Simulation summary

formula, space group, case, functional, remark, principal ²⁹Si hyperfine value (smallest in size) [MHz], principal ²⁹Si hyperfine value (middle in size) [MHz], principal ²⁹Si hyperfine value (largest in size) [MHz]
4H-silicon carbide, P6_3mc, "substitutional S impurity at the C site paired with interstitial C, 4H polytype, charge +1, spin 1/2, on the hexagonal site of C, about C1 symmetry, nucleus: Si with 4 C at 1.73 to 1.89 Å, 1.73 Å from the atom with the most spin", HSE06, the isotropic part lacks core polarization, 25.8, 26.3, 29.7